First-principles data

AlN, germanium atom occupying a nitrogen lattice site (Ge_N), net magnetization 2 μB (q = +3), 3 μB (q = +2)
functional: DD-r²SCAN
remark: one charge is never the lowest (negative U); such values missed their lab check
vertical emission energy for radiative capture of an electron by the defect in charge state +3: 2.55 eV
vertical defect-to-conduction-band transition energy, initial charge +2: 6.38 eV
Eem^vert (h⁺ capture, initial q = +2): 0.26 eV
Franck-Condon photoionization energy for hole release from charge +3: 4.10 eV

beta-Si3N4 [P63/m], carbon–hydrogen defect pair (C_Si–H_i), total spin moment of 1 μB in the 0 charge state and 0 μB in the -1 charge state, with a metastable structure in the 0 charge state
functional: HISS
remark: it has rearranged away from the named sites; one charge is never the lowest (negative U); such values missed their lab check
vertical emission energy for radiative capture of an electron by the defect in charge state 0: 3.28 eV
vertical defect-to-conduction-band transition energy, initial charge -1: 5.31 eV
Eem^vert (h⁺ capture, initial q = -1): 1.32 eV
Franck-Condon photoionization energy for hole release from charge 0: 3.35 eV

monoclinic HfZrO4 [Pc], platinum atom occupying a hafnium lattice site (Pt_Hf), total spin moment of 1 μB in the -1 charge state and 0 μB in the -2 charge state, with a metastable structure in the -2 charge state
functional: DFT (r2SCAN)
remark: such energies were too low in their lab check
vertical emission energy for radiative capture of an electron by the defect in charge state -1: 0.73 eV
vertical defect-to-conduction-band transition energy, initial charge -2: 3.39 eV

InGaZnO4 [P2/m], interstitial N, with its cations ordered, net spin 0 μB at charge +3 and 1 μB at charge +2
functional: DFT (r2SCAN)
remark: a lower electronic state was found; an unsure charge correction; such energies were too low in their lab check
vertical emission energy for radiative capture of an electron by the defect in charge state +3: 0.49 eV
Franck-Condon photoionization energy for hole release from charge +3: 1.30 eV

α-Al2O3, calcium atom occupying an aluminum lattice site (Ca_Al), net magnetization 2 μB (q = +1), 1 μB (q = 0)
functional: DFT (r2SCAN)
remark: such energies were too low in their lab check
vertical emission energy for radiative capture of an electron by the defect in charge state +1: 6.40 eV
Franck-Condon photoionization energy for hole release from charge +1: 0.75 eV

monoclinic HfO2 [P21/c], vacancy of O, on the O site with 3 Hf neighbours at a mean 2.08 Å, net spin 1 μB at charge +1 and 0 μB at charge 0, in a metastable form at charge 0
functional: HISS
remark: the host also self-traps holes; such values missed their lab check
Eem^vert (h⁺ capture, initial q = 0): 3.62 eV
Franck-Condon photoionization energy for hole release from charge +1: 5.83 eV

Si, gold–fluorine defect pair (Au_Si–F_i), net magnetization 0 μB (q = +2), 1 μB (q = +1)
functional: hybrid DFT (HSE06)
remark: it has rearranged away from the named sites; such energies were too low in their lab check
vertical emission energy for radiative capture of an electron by the defect in charge state +2: 0.90 eV
vertical defect-to-conduction-band transition energy, initial charge +1: 1.11 eV
Franck-Condon photoionization energy for hole release from charge +2: 0.24 eV

monoclinic ZrO2 [P21/c], tellurium atom occupying an oxygen lattice site (Te_O), oxygen site having 3 zirconium neighbours, mean distance 2.09 Å, excess of spin-up over spin-down worth 1 μB at charge +3 and 0 μB at charge +2, charge +3 relaxed to a metastable form
functional: hybrid DFT (HSE06)
remark: it has rearranged away from the named sites; one charge is never the lowest (negative U); the host also self-traps holes; such energies were too low in their lab check
Eem^vert (h⁺ capture, initial q = +2): 1.08 eV
Franck-Condon photoionization energy for hole release from charge +3: 2.95 eV

zinc-blende SiGe [F-43m], tantalum atom occupying a silicon lattice site (Ta_Si), alloy with ordered site occupancy, spin-only moment 1 μ_B at charge state 0, 2 μ_B at charge state -1
functional: DFT (r2SCAN)
remark: such energies were too low in their lab check
vertical emission energy for radiative capture of an electron by the defect in charge state 0: 0.34 eV
vertical defect-to-conduction-band transition energy, initial charge -1: 0.40 eV
Eem^vert (h⁺ capture, initial q = -1): 0.38 eV
Franck-Condon photoionization energy for hole release from charge 0: 0.43 eV

GaN, palladium atom occupying a gallium lattice site (Pd_Ga), net magnetization 2 μB (q = +1), 3 μB (q = 0)
functional: HISS
remark: such values missed their lab check
vertical emission energy for radiative capture of an electron by the defect in charge state +1: 2.83 eV
vertical defect-to-conduction-band transition energy, initial charge 0: 3.90 eV
Eem^vert (h⁺ capture, initial q = 0): 0.15 eV
Franck-Condon photoionization energy for hole release from charge +1: 1.23 eV

MgO, phosphorus atom occupying an oxygen lattice site (P_O), net magnetization 1 μB (q = 0), 0 μB (q = -1)
functional: DD-r²SCAN
remark: such values missed their lab check
vertical emission energy for radiative capture of an electron by the defect in charge state 0: 3.20 eV
vertical defect-to-conduction-band transition energy, initial charge -1: 5.47 eV
Eem^vert (h⁺ capture, initial q = -1): 3.15 eV
Franck-Condon photoionization energy for hole release from charge 0: 5.42 eV

4H-SiC [P63mc], interstitial Fe, net spin 2 μB at charge 0 and 1 μB at charge -1
functional: DFT (r2SCAN)
remark: such energies were too low in their lab check
vertical emission energy for radiative capture of an electron by the defect in charge state 0: 0.21 eV
vertical defect-to-conduction-band transition energy, initial charge -1: 0.97 eV
Eem^vert (h⁺ capture, initial q = -1): 1.63 eV
Franck-Condon photoionization energy for hole release from charge 0: 2.40 eV

hexagonal La2O3 [P-3m1], Al on La's site, net spin 1 μB at charge +1 and 0 μB at charge 0
functional: DD-r²SCAN
remark: such values missed their lab check
vertical emission energy for radiative capture of an electron by the defect in charge state +1: 3.56 eV
vertical defect-to-conduction-band transition energy, initial charge 0: 5.86 eV

bixbyite In2O3, beryllium atom occupying an indium lattice site (Be_In), 6-fold O-coordinated In site, mean distance 2.19 Å, total magnetic moment 2 μB for q = +1 and 1 μB for q = 0
functional: HISS
remark: the same atoms are lower as another defect; such values missed their lab check
vertical emission energy for radiative capture of an electron by the defect in charge state +1: 0.87 eV
vertical defect-to-conduction-band transition energy, initial charge 0: 3.39 eV

Ge, sulfur on a lattice site (S_Ge), net magnetization 1 μB (q = +1), 0 μB (q = 0)
functional: DD-r²SCAN
remark: it has rearranged away from the named sites; such values missed their lab check
vertical emission energy for radiative capture of an electron by the defect in charge state +1: 0.23 eV
Franck-Condon photoionization energy for hole release from charge +1: 0.48 eV

ZnO, nitrogen atom occupying an oxygen lattice site (N_O), net magnetization 1 μB (q = 0), 0 μB (q = -1)
functional: DD-r²SCAN
remark: this level is far from its measurements; such values missed their lab check
vertical emission energy for radiative capture of an electron by the defect in charge state 0: 0.53 eV
vertical defect-to-conduction-band transition energy, initial charge -1: 2.16 eV
Eem^vert (h⁺ capture, initial q = -1): 1.19 eV
Franck-Condon photoionization energy for hole release from charge 0: 2.82 eV